Calculated properties

Formula; Symmetry; Case; Theory; Remark; Result
rhombohedral Li2SiTeO6; R3; neutral Li vacancy defect (6-fold site), periodic cell with 70 atoms; r2SCAN+D3(BJ); -; "net magnetic moment of the simulation cell (spin only) 1 μ_B; largest local magnetic moment (spin contribution) 0.089 μ_B"
triclinic Au5BiS4; P-1; -; PET-MAD-S 1.6 (machine-learned potential); -; incompressibility 45 GPa
tetragonal ScAg2Zn; P4mm; -; DFT (LDA); doubtful: it includes the strain energy of another functional's geometry; formation energy per atom -0.2 eV/atom
(001)-oriented triclinic Mo2RuTe4 surface; P-1; 14.1 Å thin film; DFT (LDA); -; calculated band gap 0.2 eV
(010)-oriented orthorhombic Pd3Sb2 surface; Ibam; 16.3 Å thin film; DFT-r2SCAN; -; surface energy σ 0.6 J m⁻²
monoclinic NbWS2Te2; Cm; 2D form, thickness of 2 layers; r2SCAN+D3(BJ)-ATM; -; cleavage energy E_cl 0.4 J m⁻²
KBaHgSb; F-43m; neutral Ba vacancy, 32-atom cell, from the pure elements; PET-MAD-S 1.6 (machine-learned potential); -; energy of formation 2.8 eV
(100)-oriented tetragonal Hf2CuGa2 surface; P4/mbm; 12.7 Å thin film; DFT-r2SCAN; -; surface energy σ 2.0 J m⁻²
monoclinic Ca2GaAl2; C2/m; Ga-site Zn, sublattice concentration 1/6; rMS-RPBEl; doubtful: it includes the strain energy of another functional's geometry; substitution energy E_sub 0.5 eV
(11-20)-oriented hexagonal EuCdPb surface; P63mc; 7.5 Å thin film; DFT-PBEsol; -; work function 3.8 eV
monoclinic Sb3Se4; C2/m; 2D form, thickness of 2 layers; r2SCAN+D3(BJ); -; "distance between the outermost atomic planes 22.75 Å; mean spacing of neighbouring layers 12.76 Å"
triclinic ScSbSe2Te; P1; neutral Sc vacancy defect (next to 3 Se and 3 Te), periodic cell with 40 atoms; HLE16; -; calculated E_LUMO − E_HOMO 0.000 eV
tetragonal Tl2HgSiTe4; I-42m; -; DFT-r2SCAN; -; effective mass of electrons 0.16 m₀
orthorhombic Ti2BN; Cmcm; neutral N vacancy defect, vs. pure elements, 32 atoms/cell; N12; doubtful: it includes the strain energy of another functional's geometry; energy of formation 3.2 eV
Hf3ZrTi2N6; P4/mmm; neutral Zr-on-Ti antisite, 48-atom cell; DFT-r2SCAN; -; "mean radial displacement of the defect's first coordination shell (positive outward) 0.053 Å; maximum host-atom displacement 0.062 Å"
(10-10)-oriented hexagonal BaCrS3 surface; P63/mmc; 17.1 Å thin film; DFT-HSE06; -; total magnetic moment per atom 0.4 Bohr magnetons per atom